Calculated properties

* Ba3Au2Zn2As4 (P-3m1), +3% uniaxial strain along [1-100]: SevenNet-l3i5 (machine-learned potential) lowest zone-centre optic mode frequency (negative when imaginary) 27.50 cm^-1
* Lu3AsS2 (P-3m1): LDA average volume per atom 19.4 Å3/atom
* half-Heusler TiPtGe (F-43m), -1.5% biaxial strain in the (110) plane: TPSS average volume per atom 17.4 Å3/atom
* ZrSnO$_4$ (I-4m2), +2.4% biaxial strain in the (001) plane: r²SCAN (remark: doubtful: two programs disagree under PBEsol) phonon thermal conductivity along the c-axis at 300 K 12.61 W/(m·K)